Computed values

RhTaO4 (space group P2/c) / HSEsol / ΔH$_{f}$ -2.16 eV per atom
Tm3Al5O12 (space group Pm) / DFT (r2SCAN) / ΔH$_{f}$ -3.53 eV per atom
O$_{4}$SbTa (space group Cc, no. 9) / DFT (r2SCAN) / ΔH$_{f}$ -2.42 eV per atom
Ca2Sb2O7 (space group P3121) / hybrid DFT (HSE06) / ΔH$_{f}$ -2.17 eV per atom
InLiMg$_{6}$S$_{8}$ (space group Fm-3m, no. 225) / DFT (r2SCAN) / ΔH$_{f}$ -1.53 eV per atom
Mg$_{2}$MoPt$_{2}$S$_{16}$W$_{3}$ (space group Cmm2, no. 35) / r2SCAN+rVV10 / ΔH$_{f}$ -0.58 eV per atom
AlSnZr$_{6}$ (space group P-6m2, no. 187) / DFT (r2SCAN) / ΔH$_{f}$ -0.34 eV per atom
quadruple perovskite Cu$_{3}$GdMn$_{4}$O$_{12}$ / DFT (r2SCAN) / ΔH$_{f}$ -1.91 eV per atom
Cu$_{3}$HRh (space group P3m1, no. 156) / DFT (r2SCAN) / ΔH$_{f}$ 0.04 eV per atom
LiO$_{3}$Ta$_{3}$ (space group Pm-3m, no. 221) / DFT (r2SCAN) / ΔH$_{f}$ -1.80 eV per atom
CsPt$_{2}$Zn$_{2}$ (space group I4/mmm, no. 139) / r2SCAN+rVV10 / ΔH$_{f}$ -0.17 eV per atom
N$_{10}$Zn$_{2}$Zr$_{7}$ (space group C2/m, no. 12) / DFT (r2SCAN) / ΔH$_{f}$ -1.53 eV per atom
N$_{8}$Re$_{2}$Zn$_{5}$ (space group I-4m2, no. 119) / hybrid DFT (HSE06) / ΔH$_{f}$ 0.03 eV per atom
LiMg3InTeSe4 (space group P1) / r2SCAN+rVV10 / ΔH$_{f}$ -1.19 eV per atom
AgIn(SO4)2 (space group C2/m) / r2SCANh / ΔH$_{f}$ -1.44 eV per atom
Sc8HfB12N2F (space group P-3m1) / DFT-PBEsol / ΔH$_{f}$ -1.25 eV per atom
MgScAlO4 (space group P2/m) / DFT (r2SCAN) / ΔH$_{f}$ -3.41 eV per atom
PdXe$_{35}$ (space group P-6m2, no. 187) / rev-vdW-DF2 / ΔH$_{f}$ -0.05 eV per atom
BCoFe$_{2}$ (space group Pnma, no. 62) / DFT (r2SCAN) / ΔH$_{f}$ -0.12 eV per atom
N$_{3}$Sc$_{4}$Zn (space group P6$_{3}$/mmc, no. 194) / DFT (r2SCAN) / ΔH$_{f}$ -1.67 eV per atom
BeNi$_{2}$Ta (space group P6$_{3}$/mmc, no. 194) / DFT-PBEsol / ΔH$_{f}$ -0.32 eV per atom
GeO$_{4}$Po (space group I4$_{1}$/amd, no. 141) / DFT (r2SCAN) / ΔH$_{f}$ -1.42 eV per atom
As$_{4}$GeS$_{8}$ (space group F-43m, no. 216) / r2SCAN+rVV10 / ΔH$_{f}$ -0.15 eV per atom
B$_{2}$O$_{11}$Si$_{4}$ (space group P1, no. 1) / r2SCAN+rVV10 / ΔH$_{f}$ -2.87 eV per atom
C$_{8}$Sc$_{3}$V$_{6}$ (space group P-31m, no. 162) / DFT (r2SCAN) / ΔH$_{f}$ -0.67 eV per atom
N$_{8}$O$_{24}$PaRuSr$_{16}$Ta$_{6}$ (space group P1, no. 1) / DFT (r2SCAN) / ΔH$_{f}$ -2.66 eV per atom
kusachiite (Bi$_{2}$CuO$_{4}$) / r2SCAN+U+rVV10 / ΔH$_{f}$ -1.25 eV per atom
HfMnGe (space group Pnma) / DFT (r2SCAN) / ΔH$_{f}$ -0.62 eV per atom
CdMg$_{14}$O$_{16}$Zn (space group P4/mmm, no. 123) / DFT (r2SCAN) / ΔH$_{f}$ -2.75 eV per atom
HfNO$_{3}$Ta (space group P2$_{1}$/c, no. 14) / hybrid DFT (HSE06) / ΔH$_{f}$ -2.83 eV per atom
C$_{2}$Hf$_{2}$NTa (space group P6$_{3}$/mmc, no. 194) / DFT (r2SCAN) / ΔH$_{f}$ -1.31 eV per atom
As$_{2}$PbW$_{13}$ (space group P4/mmm, no. 123) / DFT (r2SCAN) / ΔH$_{f}$ 0.04 eV per atom